Simulation summary

## gaseous SbFCl2⁺, doublet, cation of: dichlorofluoroantimony
ωB97X-D3(BJ) results
Sb-F distance: 1.851 Å
Sb-Cl distance (center to ligand): 2.241 Å
Cl-Sb-Cl angle: 111 degrees
Cl-Sb-F angle: 104 degrees